| Compound | Case | Functional | Remark | ΔE(upright or heaped − flat-lying) [eV] |
|---|---|---|---|---|
| a 2-atom Ag cluster on monolayer 1T-SnS2 | unreacted with the surface | r2SCAN+rVV10 | this method missed its lab check | 0.40 |
| Ta_2 on single-layer MoSe2 | unreacted with the surface | HSE06+D3(BJ)//r2SCAN+rVV10 | the same calculation in r2SCAN+rVV10 missed its lab check; rests on an intact structure that is metastable against reacting with the surface; the flat form isn't level | 1.29 |
| a 3-atom Nb cluster on graphene | unreacted with the surface | DFT (PBEsol) | the same calculation in r2SCAN+rVV10 missed its lab check | 1.22 |
| cluster of 5 cobalt atoms on hydroxylated monoclinic HfO2(-111) with 2.3 terminal OH per nm² and 2.3 bridging OH per nm² | unreacted with the surface | r2SCAN+rVV10 | this method missed its lab check | 0.28 |